DFT results

Formula	Symmetry	System	Method	Remark	Result
cubic Br6 Cs2 Np1(111) surface	Fm-3m, cubic	12.7 Å film	HSE	-	largest local spin magnetic moment μ_spin 2.950 μ_B
rhombohedral La2 Na1 O6 Ta1	R3, rhombohedral	neutral Vac_{La} center (site 1 of 2), 30-atom cell	r2SCAN+SOC	doubtful: the cell, or its vacuum, may be too small for this result	largest local spin magnetic moment μ_spin 0.868 μ_B
Mg3CdS4	P-43m	Ga substituting for Cd, 1 in 8	TASK	-	largest local spin magnetic moment μ_spin 0.401 μ_B
orthorhombic Cl2 H2 Mn1 O1(100) surface	Pnma, orthorhombic	8.9 Å film	N12	-	largest local spin magnetic moment μ_spin 4.435 μ_B
orthorhombic Cu1 O3 Si1	Pmma, orthorhombic	-	rev-vdW-DF2	not the ground state	largest local spin magnetic moment μ_spin 0.634 μ_B
rhombohedral C2 Cd1 Fe1 O6	R-3, rhombohedral	-	GGA-PBEsol	-	largest local spin magnetic moment μ_spin 3.588 μ_B
Cs2KMoF6	Fm-3m	-	N12	-	largest local spin magnetic moment μ_spin 2.496 μ_B
trigonal Cd1 Cl6 In1 Ti1(11-20) surface	P312, trigonal	9.9 Å film	GGA-PBEsol	-	largest local spin magnetic moment μ_spin 0.867 μ_B
monoclinic Eu2 O6 S1	C2/c, monoclinic	-	HSE	-	largest local spin magnetic moment μ_spin 5.953 μ_B
monoclinic Ba1 O6 Ta2	C2/m, monoclinic	W_{Ta} center, 1 in 12	HSE	doubtful: two programs disagree under PBEsol	largest local spin magnetic moment μ_spin 0.428 μ_B
orthorhombic Cl3 F1 Rb2 V1	Immm, orthorhombic	-	AM05	not the ground state	largest local spin magnetic moment μ_spin 2.745 μ_B
M'-YTaO4	-	Ru_{Ta} center, 1 in 4	r2SCAN+D3(BJ)-ATM	doubtful: differences from other cells or methods may come from unequal k-meshes, smearings or other settings	largest local spin magnetic moment μ_spin 1.640 μ_B
rhombohedral Mo1 O6 Y3	R-3, rhombohedral	-	SOGGA11	doubtful: the moment doesn't fit the electron count, so bands are partly filled on this k-mesh	largest local spin magnetic moment μ_spin 0.320 μ_B
α-CuP2O4H4	-	-	r2SCAN+D3(BJ)	-	largest local spin magnetic moment μ_spin 0.729 μ_B
orthorhombic Ba1 S4 Sr3	Cmmm, orthorhombic	P_{S} center (next to 1 Ba and 5 Sr), 1 in 16	vdW-DF2	doubtful: differences from other cells or methods may come from unequal k-meshes, smearings or other settings	largest local spin magnetic moment μ_spin 0.320 μ_B
tetragonal Gd2 O2 Te1	I4/mmm, tetragonal	-	EV93	-	largest local spin magnetic moment μ_spin 6.749 μ_B
orthorhombic Cl1 H2 Lu1 O2	Pnma, orthorhombic	N_{O} center (site 2 of 2), 12.5% N	HSE	doubtful: two programs disagree under PBEsol	largest local spin magnetic moment μ_spin 0.254 μ_B
orthorhombic Ni1 O6 V2(010) surface	Amm2, orthorhombic	8.0 Å film	HSE	-	largest local spin magnetic moment μ_spin 1.733 μ_B
monoclinic Cr1 La1 N4 Zr2	P21/m, monoclinic	neutral La_{Zr} center, 32-atom cell	HSE	doubtful: differences from other cells or methods may come from unequal k-meshes, smearings or other settings	largest local spin magnetic moment μ_spin 2.315 μ_B
Mg2PN3	Cmc21	Y substituting for Mg, 1 in 16	HISS	doubtful: differences from other cells or methods may come from unequal k-meshes, smearings or other settings	largest local spin magnetic moment μ_spin 0.246 μ_B
Sc2IrCo	Fm-3m	(110) surface, 8.9 Å film	GGA-PBEsol	-	largest local spin magnetic moment μ_spin 0.000 μ_B
MgCo5Ga4	P4/mmm	(110) surface, 8.1 Å film	GGA-PBEsol	doubtful	largest local spin magnetic moment μ_spin 0.785 μ_B
tetragonal In1 Np2 Pd2	P4/mbm, tetragonal	Ga_{In} center, 1 in 6	r²SCAN	not the ground state	largest local spin magnetic moment μ_spin 3.815 μ_B
U3O8	Cmcm	-	GGA-PBEsol	-	largest local spin magnetic moment μ_spin 0.657 μ_B
F3 K1 Mn1	-	slab cut parallel to the (100) plane, about 9 Å thick, with Br for the outermost F	HSE	-	largest local spin magnetic moment μ_spin 4.444 μ_B
trigonal F6 Li1 Rb1 Rh1(11-20) surface	P312, trigonal	7.9 Å film	r²SCAN	-	largest local spin magnetic moment μ_spin 0.617 μ_B
tetragonal Gd1 O1 Sn1	P4/nmm, tetragonal	-	r2SCAN+SOC	-	largest local spin magnetic moment μ_spin 6.732 μ_B; largest absolute orbital contribution to an atom's magnetic moment 0.003 μ_B
Fr2MoOCl5	I4mm	(100) surface, 3.6 Å film	BEEF-vdW	-	largest local spin magnetic moment μ_spin 0.835 μ_B
monoclinic La1 Ni2 O4	C2/c, monoclinic	-	r²SCAN	-	largest local spin magnetic moment μ_spin 0.491 μ_B
VSiO3	C2/c	-	r2SCAN+D3(BJ)-ATM	not the ground state	largest local spin magnetic moment μ_spin 2.434 μ_B
rhombohedral Mg2 Mn1 O6 Pb1	R3, rhombohedral	-	SCAN+rVV10	-	largest local spin magnetic moment μ_spin 2.747 μ_B
monoclinic Fe1 Na2 O4 Tl1	P2/m, monoclinic	-	r2SCAN+rVV10	-	largest local spin magnetic moment μ_spin 4.050 μ_B